Simulation summary

compound	symmetry	system	functional	remark	result
CuRu	Pmma, #51	-	HSE	-	average volume per atom 12.8 Å³ per atom
HgS2Se2Zn3	C2, #5	-	r²SCAN	-	density ρ 5.694 g/cm^3; mean nearest-neighbour (NN) spacing 2.395 Å; lattice parameter a 12.57 Å; lattice parameter b 5.658 Å; cell parameter along the c axis 5.662 Å; β angle of the conventional unit cell 116.4 degrees
Br2HK	I4/mcm, #140	-	GGA-PBEsol	-	θD from elastic constants 168.5 K
AsLuO8PY	I-4m2, #119	-	r²SCAN	-	theoretical lowest direct band-gap energy E_dir 5.155 eV
Pb2Se4SnZn	P2/m, #10	-	r²SCAN	without LO-TO splitting	ω_max(Γ) 160 cm^-1
BaGa	R-3m, #166	-	DFT-LDA	-	theoretical electronic band gap 0.00 eV
Cu3S3SeV	R3m, #160	uniaxially strained by -0.75% along [11-20]	B3LYP	-	theoretical electronic band gap 2.25 eV
YMnNiGe2	F222	-	HSE	-	theoretical electronic band gap 0.00 eV